Simulation summary

Calculations on lanthanum substituting for tungsten in hexagonal WC (1 out of 18) with HSE yield a substitution energy of 7.9 eV.

With MS-B86bl, we obtain for InGaSb2 (P3m1, No. 156) an average volume per atom of 33 Å³ per atom.

Calculations on the neutral copper vacancy (next to 8 Al and 3 Pt) in PtNiCu2Al6 (P3m1, No. 156) (supercell size: 30 atoms) with r²SCAN yield a N(E) within ~0.4 eV of EF of 0.197 states/eV per atom.

With TM, we obtain for HfZr2Co3 (P-3m1) a N(E) within ~0.4 eV of EF of 0.661 states/eV per atom, a spin polarization P close to the Fermi level of 54.80 % and a max. atomic spin moment ms of 1.233 μ_B.

With DD-RSH-CAM, we obtain for magnesium substituting for titanium in baddeleyite-type TiO2 (1 out of 8) a calculated largest spacing between adjacent energy levels near the Fermi level of 1.500 eV, a calculated HOMO-LUMO energy gap ΔEHL of 1.150 eV, a M_tot per cell of 2 μ_B and a max. atomic spin moment ms of 0.837 μ_B. Experimentally, undoped TiO2 (anatase, I41/amd) has a band gap of 3.2 eV.

Calculations on the neutral chlorine vacancy (next to 1 Ag) in Fr2AgAuCl6 (I4/mmm, No. 139) (supercell size: 30 atoms) with r²SCAN yield a mean outward relaxation of the nearest neighbours around the defect of 0.166 angstrom and a displacement d_max of the most displaced host atom of 0.273 angstrom.

With GGA-PBEsol, we obtain for a neutral hydrogen interstitial in SrAg4In8 (C2/m, No. 12) (26-atom supercell, referenced to the pure elements) an E_f of 0.6 eV.

With r²SCAN, we obtain for the (001) surface of Au2CuSn4 (C2/m) (5.9 Å film) a surface formation energy of 0.5 J/m2.

Calculations on neutral palladium on the nickel site in PdNi3GeSi3 (R3, No. 146) (supercell size: 32 atoms) with HSE12s (remark: doubtful: the average over energy may be far from the value at the Fermi level itself, and can even change the other way) yield a N(E) within ~0.4 eV of EF of 0.270 states/eV per atom.

With HSE, we obtain for sodium substituting for calcium in Ca2Pt3CuGa4 (P-4m2, No. 115) (1 out of 8) a substitution energy of 1.5 eV.

Calculations on Ag3Au3O4 (R-3m) with AM05 yield an average volume per atom of 16 Å³ per atom.

With r²SCAN, we obtain for the neutral antimony vacancy (8-fold site) in CsKSb3 (Fmmm, No. 69) (30-atom supercell, referenced to the pure elements) an E_f of 1.3 eV.

Calculations on the (110) surface of LaYAgCu (F-43m) (10.2 Å film) with r2SCAN+SOC yield a N(E) within ~0.2 eV of EF of 0.910 states/eV per atom.

With PBEsol+DMFT, we obtain for Mo substituting for V in Rb2CuVS4 (Fddd) (1 in 4) a long-time d-shell moment in the paramagnet (maximum over sites) of 0.801 μ_B and a max. instantaneous d moment of 1.819 μ_B.

Calculations on the neutral titanium vacancy (3-fold site) in Ti3PtC2 (P63/mmc, No. 194) (supercell size: 48 atoms) with r²SCAN yield a N(E) within ~0.4 eV of EF of 0.493 states/eV per atom.

Calculations on a (11-20) slab of Ba2CaBiO6 (R-3, No. 148) (12.3 Å thin film) with r²SCAN yield a workfunction of 6.2 eV.